Simulation summary

When the solute W on the (0001) surface of Ru (P63/mmc) (unreconstructed, with the A step (close-packed, with a square microfacet), on the vicinal (01-19) surface with terraces 10.5 Å wide on average, between A and B steps in turn, one W per 8.1 Å of step) is calculated with r2SCAN+rVV10 on rescaled PBEsol geometries (remark: this method missed its lab check), the binding energy to the step (from its best terrace site to its best step site, positive if it gathers at steps) is 0.27 eV, the change in the step energy per length (on moving the W from the terrace to the step) is -33 meV/Å, the log10 of the ratio of its best step site's occupancy to its best terrace site's (dilute Boltzmann estimate at 25 °C) is 4.5, the log10 of the ratio of its best step site's occupancy to its best terrace site's (dilute Boltzmann estimate at 200 °C) is 2.9 and the log10 of the ratio of its best step site's occupancy to its best terrace site's (dilute Boltzmann estimate at 400 °C) is 2.0.

We ran RPBE on rescaled PBEsol geometries on the ruthenium impurity atom on the (110) facet of cubic W (No. 229) (on unreconstructed stepped (5 4 1̄) with 11.6 Å terraces and step edges parallel to [11̄1], one Ru every 8.2 Å along the step direction) (remark: the same calculation in r2SCAN+rVV10 missed its lab check) and found that its binding energy to the step (from its best terrace site to its best step site, positive if it gathers at steps) is 0.38 eV, its change in the step energy per length (on moving the Ru from the terrace to the step) is -46 meV/Å, its log10 of the ratio of its best step site's occupancy to its best terrace site's (dilute Boltzmann estimate at 25 °C) is 6.4, its log10 of the ratio of its best step site's occupancy to its best terrace site's (dilute Boltzmann estimate at 200 °C) is 4.1 and its log10 of the ratio of its best step site's occupancy to its best terrace site's (dilute Boltzmann estimate at 400 °C) is 2.9.